compound, space group, case, method, volume [A^3/atom]
Cd3AsClI2, "Pm, monoclinic", -, MACE-MPA-0 (machine-learned potential), 37.0
MgZnO2, P-4m2, -1.5% biaxial strain in the (001) plane, rigid-ion Morse (force field), 11.8
LaMn2Sb2, "P-3m1, trigonal", -, HSE06, 27.4
NaAg3HfS4, "P-43m, cubic", -, PBEsol, 24.3